AlAs [I-4m2], neutral Al vacancy, under +1.5% of biaxial strain in the (001) plane, 32-atom cell, As-rich
functional: DFT (LDA)
remark: doubtful: it includes the strain energy of another functional's geometry
defect formation enthalpy ΔHf: 3.6 eV

Al3AsSb2 [Cm], neutral Sb vacancy, 30-atom cell, from the pure elements
functional: DFT-PBEsol
remark: doubtful
defect formation enthalpy ΔHf: 3.2 eV

orthorhombic Nb₃CN₂ [Amm2], neutral nitrogen on the carbon site (N_C), 30-atom cell, from the pure elements
functional: DFT-PBE
defect formation enthalpy ΔHf: -1.9 eV

rhombohedral CoNiSi₄ [R-3m], neutral silicon vacancy defect (Vac_Si) (4-fold site), 24-atom cell, from the pure elements
functional: DFT-PBEsol
defect formation enthalpy ΔHf: 2.3 eV

rhombohedral Ti₂CN [R-3m], neutral nitrogen on the carbon site (N_C), 28-atom cell, from the pure elements
functional: DFT (LDA)
remark: doubtful: it includes the strain energy of another functional's geometry
defect formation enthalpy ΔHf: -2.5 eV

antifluorite Na2S [Fm-3m], neutral Na vacancy, 48-atom cell, S-rich
functional: DFT-PBEsol
defect formation enthalpy ΔHf: 1.4 eV

zinc-blende HfC [F-43m], neutral copper interstitial (Cuᵢ), 32-atom cell, C-rich
functional: SevenNet-l3i5 (machine-learned potential)
defect formation enthalpy ΔHf: -0.3 eV

HfSeTe, neutral selenium vacancy defect (Vac_Se) in a sheet, under +2% of biaxial strain in its plane, 36-atom cell, from the pure elements
functional: DFT-PBE
remark: doubtful: it includes the strain energy of another functional's geometry
defect formation enthalpy ΔHf: 3.4 eV

hexagonal InScO₃ [P6₃/mmc], neutral oxygen vacancy defect (Vac_O) (3-fold site), 30-atom cell, from the pure elements
functional: DFT-PBEsol
defect formation enthalpy ΔHf: 6.4 eV

rhombohedral ZnSiAsSb [R3m], neutral zinc interstitial (Znᵢ), 28-atom cell, from the pure elements
functional: DFT-PBEsol
defect formation enthalpy ΔHf: 1.3 eV

pilsenite (Bi4Te3) [R-3m], neutral N interstitial, 28-atom cell, Te-rich
functional: PBE+D3(BJ)
defect formation enthalpy ΔHf: 2.5 eV

rhombohedral CuGaS₂ [R-3m], neutral oxygen interstitial (Oᵢ), 28-atom cell, from the pure elements
functional: DFT-PBEsol
defect formation enthalpy ΔHf: -0.9 eV

Ge2SSe [Pmn21], neutral S-on-Se antisite, under +2.4% of biaxial strain in the (010) plane (on the ordered crystal's own axes), 32-atom cell, from the pure elements
functional: DFT (LDA)
remark: doubtful: it includes the strain energy of another functional's geometry
defect formation enthalpy ΔHf: -0.2 eV

chalcopyrite ZnGeAs₂, neutral arsenic vacancy defect (Vac_As), 32-atom cell, from the pure elements
functional: DFT-PBE
defect formation enthalpy ΔHf: 1.8 eV

trigonal Hg₆SSe₂Te₃ [P3m1], neutral mercury on the selenium site (Hg_Se) (site 2 of 2), 36-atom cell, from the pure elements
functional: DFT (r2SCAN)
defect formation enthalpy ΔHf: 1.7 eV

orthorhombic ordered Ga₀.₂₅Al₀.₇₅As [Amm2], neutral aluminum on the arsenic site (Al_As) (next to 4 Al), 32-atom cell, from the pure elements
functional: SevenNet-l3i5 (machine-learned potential)
defect formation enthalpy ΔHf: 2.9 eV

monoclinic ordered Cd₀.₅Hg₀.₅S [Cm], neutral mercury interstitial (Hgᵢ), under -2.4% of biaxial strain in the (10-10) plane, 32-atom cell, from the pure elements
functional: rev-vdW-DF2
remark: doubtful: it includes the strain energy of another functional's geometry
defect formation enthalpy ΔHf: 2.1 eV

MgZn2O3 [P21], neutral O vacancy (site 2 of 3), 24-atom cell, from the pure elements
functional: DFT (LDA)
defect formation enthalpy ΔHf: 5.5 eV

Ti8Si7Ge [P2/m], neutral Ti vacancy (next to 8 Si and 4 Ti), 32-atom cell, from the pure elements
functional: DFT-PBE
defect formation enthalpy ΔHf: 1.6 eV

KLaTe2 [R-3m], neutral La-on-K antisite, 28-atom cell, from the pure elements
functional: SevenNet-0 (machine-learned potential)
defect formation enthalpy ΔHf: -0.7 eV

TiHfCN [R3m], neutral Hf-on-Ti antisite, 28-atom cell, from the pure elements
functional: PET-MAD-S 1.6 (machine-learned potential)
defect formation enthalpy ΔHf: 0.0 eV

half-Heusler TaCoSb, neutral tantalum interstitial (Taᵢ), 24-atom cell, from the pure elements
functional: PET-MAD-S 1.6 (machine-learned potential)
defect formation enthalpy ΔHf: 3.2 eV

hexagonal GaAl₂N₃ [P6₃mc], neutral nitrogen vacancy defect (Vac_N) (next to 1 Al and 3 Ga), 48-atom cell, from the pure elements
functional: DFT-PBE
defect formation enthalpy ΔHf: 3.6 eV

cubic Sc₄Ir₇Si₆ [Im-3m], neutral iridium vacancy defect (Vac_Ir) (6-fold site), 34-atom cell, from the pure elements
functional: SevenNet-l3i5 (machine-learned potential)
defect formation enthalpy ΔHf: 2.6 eV

monoclinic SiC [C2/m], neutral silicon vacancy defect (Vac_Si) (3-fold site), 48-atom cell, Si-rich
functional: DFT (r2SCAN)
defect formation enthalpy ΔHf: 3.1 eV

trigonal ordered MoS₀.₂₅Se₁.₇₅ [P3m1], neutral molybdenum interstitial (Moᵢ), 36-atom cell, from the pure elements
functional: rVV10
remark: doubtful
defect formation enthalpy ΔHf: 4.6 eV

cubic ordered Sn₀.₁₂₅Si₀.₈₇₅C [F-43m], neutral hydrogen interstitial (Hᵢ), 32-atom cell, from the pure elements
functional: DFT (r2SCAN)
remark: doubtful: it includes the strain energy of another functional's geometry
defect formation enthalpy ΔHf: 3.1 eV

trigonal Mg₄H₂O₅ [P-3m1], neutral oxygen vacancy defect (Vac_O) (site 3 of 3), 44-atom cell, from the pure elements
functional: PBE+D3(BJ)
defect formation enthalpy ΔHf: 7.0 eV

monoclinic PtPdTe₄ [P2₁/c], neutral tellurium on the platinum site (Te_Pt), 24-atom cell, from the pure elements
functional: PET-MAD-S 1.6 (machine-learned potential)
remark: doubtful: it includes the strain energy of another functional's geometry
defect formation enthalpy ΔHf: 2.5 eV

monoclinic ordered GeS₀.₂₅Se₀.₅Te₀.₂₅ [Pm], neutral tellurium vacancy defect (Vac_Te), 32-atom cell, from the pure elements
functional: DFT (LDA)
remark: doubtful: it includes the strain energy of another functional's geometry
defect formation enthalpy ΔHf: 1.9 eV

rhombohedral ordered YSc₀.₅Al₀.₅N₂ [R-3m], neutral yttrium vacancy defect (Vac_Y), 32-atom cell, from the pure elements
functional: PET-OMat-S (machine-learned potential)
defect formation enthalpy ΔHf: 7.8 eV

Si2GeN4 [P1], neutral Ge interstitial, 28-atom cell, from the pure elements
functional: r2SCAN+rVV10
remark: doubtful: it includes the strain energy of another functional's geometry
defect formation enthalpy ΔHf: 4.9 eV